{"formula": "Fe8GaGe2", "sg": "Immm, #71", "xc": "PET-OMat-S (machine-learned potential)", "remark": "doubtful: it relaxed to a cell whose proportions differ from the given one's by over 8%; without LO-TO splitting", "highest optical phonon frequency at Γ [cm⁻¹]": 280}
{"formula": "Pb3Te4", "sg": "C2/m, #12", "xc": "HSE06", "remark": "without LO-TO splitting", "highest optical phonon frequency at Γ [cm⁻¹]": 182}
{"formula": "B7N3P3As", "sg": "Imm2", "xc": "PET-OMAD-S (machine-learned potential)", "remark": "without LO-TO splitting", "highest optical phonon frequency at Γ [cm⁻¹]": 942}
{"formula": "Pu", "sg": "Fddd, #70", "xc": "r²SCAN", "remark": "doubtful; without LO-TO splitting", "highest optical phonon frequency at Γ [cm⁻¹]": 217}
{"formula": "C14H24N2NiO15P4", "sg": "C2/c", "case": "at 1 GPa", "xc": "r2SCAN+rVV10", "remark": "without LO-TO splitting", "highest optical phonon frequency at Γ [cm⁻¹]": 3402}
{"formula": "Ca2NiCu3Ga4", "sg": "P-4m2, #115", "xc": "PBEsol", "remark": "without LO-TO splitting", "highest optical phonon frequency at Γ [cm⁻¹]": 233}
{"formula": "Sr2ScInTe4", "sg": "P2/m, #10", "xc": "PBEsol", "remark": "without LO-TO splitting", "highest optical phonon frequency at Γ [cm⁻¹]": 200}
{"formula": "ZnSiN2", "sg": "R-3m, #166", "xc": "PET-OMAD-S (machine-learned potential)", "remark": "without LO-TO splitting", "highest optical phonon frequency at Γ [cm⁻¹]": 1187}
{"formula": "Ba2SrZr2SnO9", "sg": "P-3m1, #164", "xc": "SevenNet-0 (machine-learned potential)", "remark": "without LO-TO splitting", "highest optical phonon frequency at Γ [cm⁻¹]": 768}
{"formula": "ordered RhAl0.625Ga0.375", "sg": "R3, #146", "xc": "PET-OMAD-S+D3(BJ) (machine-learned potential)", "remark": "without LO-TO splitting", "highest optical phonon frequency at Γ [cm⁻¹]": 378}
{"formula": "PbMg3SeTe3", "sg": "Pmm2, #25", "xc": "PBEsol", "remark": "without LO-TO splitting", "highest optical phonon frequency at Γ [cm⁻¹]": 267}
{"formula": "ordered NbGa0.75Al0.25", "sg": "Pmm2, #25", "xc": "PET-OMat-S (machine-learned potential)", "remark": "without LO-TO splitting", "highest optical phonon frequency at Γ [cm⁻¹]": 405}
{"formula": "C5H5NSe3", "sg": "P-1, #2", "case": "on the lattice of C5H5NTe3", "xc": "r2SCAN+D3(BJ)", "remark": "without LO-TO splitting", "highest optical phonon frequency at Γ [cm⁻¹]": 3177}
{"formula": "VNi7", "sg": "Fm-3m, #225", "xc": "LDA", "remark": "doubtful; without LO-TO splitting", "highest optical phonon frequency at Γ [cm⁻¹]": 323}
{"formula": "Li4BaAs2", "sg": "R-3m, #166", "xc": "SevenNet-l3i5 (machine-learned potential)", "remark": "without LO-TO splitting", "highest optical phonon frequency at Γ [cm⁻¹]": 355}
{"formula": "PbZn3S2Se2", "sg": "Pmm2, #25", "xc": "HSE12s", "remark": "without LO-TO splitting", "highest optical phonon frequency at Γ [cm⁻¹]": 300}
{"formula": "C8H20AsLiO4", "sg": "C2/c", "case": "at 9 GPa", "xc": "r2SCAN+D3(BJ)", "remark": "without LO-TO splitting", "highest optical phonon frequency at Γ [cm⁻¹]": 3208}
{"formula": "LiTiIrSn", "sg": "F-43m, #216", "xc": "LDA", "remark": "without LO-TO splitting", "highest optical phonon frequency at Γ [cm⁻¹]": 413}
{"formula": "HfZrAg", "sg": "P4/mmm", "xc": "PBEsol", "remark": "without LO-TO splitting", "highest optical phonon frequency at Γ [cm⁻¹]": 188}
{"formula": "Hf2VW3", "sg": "P4/mmm, #123", "xc": "MACE-MPA-0 (machine-learned potential)", "remark": "without LO-TO splitting", "highest optical phonon frequency at Γ [cm⁻¹]": 210}
{"formula": "HgPb2Sn3Te5Se", "sg": "Cm, #8", "xc": "PET-MAD-S 1.6 (machine-learned potential)", "remark": "without LO-TO splitting", "highest optical phonon frequency at Γ [cm⁻¹]": 124}
{"formula": "In3BP3As", "sg": "P3m1, #156", "xc": "GFN1-xTB (tight binding)", "remark": "without LO-TO splitting", "highest optical phonon frequency at Γ [cm⁻¹]": 615}
{"formula": "V2Ni5Pd5", "sg": "Pmmm, #47", "xc": "PET-OMat-S (machine-learned potential)", "remark": "without LO-TO splitting", "highest optical phonon frequency at Γ [cm⁻¹]": 260}
{"formula": "EuAuTeF", "sg": "P4/nmm", "xc": "r²SCAN", "remark": "without LO-TO splitting", "highest optical phonon frequency at Γ [cm⁻¹]": 249}